First-principles data

Q: What does PBE give for moissanite-6H (SiC) (started as P63mc)?
A: The static dielectric constant ε<sub>0</sub> is 10.5.
When it is measured, the static permittivity is 9.7 (6H).

Task: estimate the PBE result for Ga<sub>2</sub>AlPAs<sub>2</sub> in I-4m2, No. 119 (+2% biaxial strain in the (001) plane) (remark: doubtful).
Answer: static dielectric constant ε<sub>0</sub> 14.5

Task: estimate the PBEsol result for beta-Si<sub>3</sub>N<sub>4</sub> (started as P63/m).
Answer: static dielectric constant ε<sub>0</sub> 8.2
Experimentally, it has a static permittivity of 7.9 (β, ceramic, 298 K).

Task: estimate the PBE+D3(BJ) result for trigonal Se in P3221 (+2% biaxial strain in the (0001) plane) (remark: doubtful).
Answer: static dielectric constant ε<sub>0</sub> 21.5
As measured, unstrained Se (hexagonal, P3121) has a static permittivity of 8.5 (300 K).